First-principles data

Compound; Case; Theory; Remark; log10(r_net / s⁻¹) per site at 150 °C, competing reactions neglected; log10(r_net / s⁻¹) per site at 250 °C, competing reactions neglected; log10(r_net / s⁻¹) per site at 350 °C, competing reactions neglected
model SiOCH: methylated a-SiO2, 2.8 Si-CH3 nm⁻², 1.4 OH nm⁻²; "reaction O-H* + Ru(EtCp)2 → O-Ru(EtCp)* + EtCpH (Ru(EtCp)2 = bis(ethylcyclopentadienyl)ruthenium) at a full inhibitor layer of HCOOH (bound by HCOOH + OH* → CHO2* + H2O; 1.4 per nm²), less one molecule per cell,, A = 1.45 nm², P = 10 Pa"; transition-state theory on HSE06-D3(BJ)//r²SCAN+rVV10; "not checked against measurements; one patch of a glass that a learned potential made; the slab may have a lower form; with estimated vibrations"; -24.9; -19.6; -16.4